Simulation summary

Q: What does transition-state theory on rev-vdW-DF2//r2SCAN+rVV10 give for the reaction O-H* + Ru(tmm)(CO)3 → O-Ru(CO)3(tmm·H)* (Ru(tmm)(CO)3 = tricarbonyl(trimethylenemethane)ruthenium) at a full inhibitor layer of acetylacetone (enol) (bound by Hacac + OH* → C5H7O2* + H2O; 3.6 per nm²) on amorphous Al2O3 with 7.2 OH per nm² (1.11 nm² cell, gas at 10 Pa) (remark: not checked against measurements; a higher saddle may lie on the way; a surface atom is drawn up, over an unknown barrier; an unconfirmed saddle; one patch of a glass that a learned potential made; the product can fall back, so it assumes a further step that takes 1 s; the slab has a lower form; with estimated vibrations)?
A: The log10 of the net rate per site in s⁻¹ at 150 °C, ignoring competing reactions is -35.3, the log10 of the net rate per site in s⁻¹ at 250 °C, ignoring competing reactions is -31.2 and the log10 of the net rate per site in s⁻¹ at 350 °C, ignoring competing reactions is -28.5.

Task: estimate the PBE0-D3(BJ)//ωB97X-D3(BJ) result for gaseous SnMe3(NHMe) (name: trimethyl(methylamido)tin) (remark: not checked against measurements; the ion is at best metastable).
Answer: electron affinity (adiabatic) -0.51 eV and E(neutral) − E(anion) at the anion's equilibrium geometry 0.81 eV

Q: What does r2SCAN+rVV10 give for (Be, Ta) co-doped rutile TiO2 with 1 Be and 2 Ta on Ti sites in 16 formula units (lowest arrangement found, stress-free, space group Cm, the ideal rutile cell's axes a ≤ b) (remark: not checked against measurements; the rutile cell is partly reconstructed; the rutile cell can't hold a distortion that may lower it; undoped rutile TiO2 comes out much too soft; includes local shifts around the defects)?
A: The average polar displacement of Ti along a is 0.018 Å, the mean Ti polar displacement along the b axis is 0.006 Å and the site-averaged Ti polar displacement δc is 0.000 Å.

Task: estimate the r2SCAN result for a Ga atom (bonded to 4 O; 3.35 Å from the defect) at interstitial H (charge +1; as a hydroxyl; nearest metals Zn at 2.5 Å, Zn at 2.5 Å, Zn at 2.7 Å, Zn at 2.9 Å and Zn at 3.2 Å) in amorphous oxide of Ga and Zn in the atomic ratio 1:2 (remark: such values missed their lab check; a learned potential made the glass; includes a lasting rearrangement of the glass).
Answer: ⁷¹Ga quadrupole coupling C_Q (eQV_zz/h) -5.3 MHz and asymmetry ηQ of the quadrupole coupling tensor 0.28

Task: estimate the ωB97M-V/C-PCM//B3LYP-D4 result for Si nitride Si-N bond cleavage by F⁻ (Si(NH2)2F-NHSiH3 cluster, water as solvent) (2 further explicit waters, etchant at 1 mol/L, associative path) (remark: this method missed its lab check; ωB97M-V's Si-N barriers are far below those from measured etch rates).
Answer: free energy of activation ΔG_act (25 °C, max. rise from reactants or any prior minimum, even off-path) 67.4 kJ mol⁻¹ and log₁₀(k_TST/s⁻¹) per bond (25 °C, [etchant] = 1 M) 1.0

Task: estimate the r2SCAN result for the carbon-oxygen pair (C(Si)–O(N)) in β-silicon nitride [P63/m] (charge +1, on the N site with 3 Si at 1.73 Å).
Answer: Si Bader charge averaged over 2 atoms located 3.5 Å from the center of the defect 3.07 e, N Bader charge averaged over 2 atoms located 3.7 Å from the center of the defect -2.31 e and Bader partial charge q on one nitrogen atom lying 3.9 Å from the defect center -2.32 e

Q: What does HSE06-D3(BJ)//r2SCAN+rVV10 give for the reaction CBr4(g) → CBr3* + Br* (dissociative adsorption; CBr3 goes to the As atom and Br to the Ga atom) at two bonded surface atoms (bare Ga and bare As) on clean cation-polar (A) GaAs(111)-2×2 surface (1.66 nm² cell) (remark: not checked against measurements; other bonds change too)?
A: The reaction energy from separated reactants to product is -1.79 eV.

Q: What does RPBE//r2SCAN+rVV10 give for the reaction O-H* + O-HfCl3* → (O)2HfCl2* + HCl (later ligand exchange; following O-H* + HfCl4 → O-HfCl3* + HCl; the grafted Hf is bonded to one O and one OH of the surface) on OH/H-terminated Si(100)-(2×1), one of each per dimer, with all OH groups on the same side of the dimer row (1.18 nm² cell) (remark: not checked against measurements)?
A: The net reaction energy to the desorbed, separated products is 0.36 eV, the reaction energy with products still adsorbed is 0.44 eV and the energy needed to release the adsorbed product into the gas phase is -0.08 eV.

Task: estimate the r2SCAN with spin–orbit coupling result for Mg2Ru5B4 [Pbam] (r2SCAN structure, axes c < a < b).
Answer: specific Sharvin conductance, (111) plane 0.523 ×10¹⁵ S/m²

Q: What does HSE06-D3(BJ)//r2SCAN+rVV10 give for the reaction Ti* + 2 AlCl3(g) → [2 Al in Ti's place, with 2 Cl adsorbed]* + TiCl4(g) at a top Ti atom (originally bonded to 5 O) on clean anatase TiO2(101) (1.55 nm² cell) (remark: not checked against measurements)?
A: The energy change of the conversion reaction is -3.49 eV.

Task: estimate the PBE0-D3(BJ)//ωB97X-D3(BJ) result for the gas-phase ion-pair formation e⁻ + GeMe3(CH2tBu) → GeMe2(CH2tBu)⁺ + CH3⁻ + e⁻ (remark: not checked against measurements).
Answer: thermochemical reaction threshold ΔE(0 K) 9.35 eV

Q: What does r2SCAN give for interstitial B in a stack of monoclinic ZrO2(010) between TiN(001) electrodes with 5.5 extra O per nm² (1.2 Å from the electrode's outer plane at interface 1, 9.2×10¹³ per cm²) (remark: one site in one model; includes a wider rearrangement of the stack; not checked against measurements)?
A: The formation energy at the electrode's Fermi level (against α-rhombohedral B) is -1.33 eV.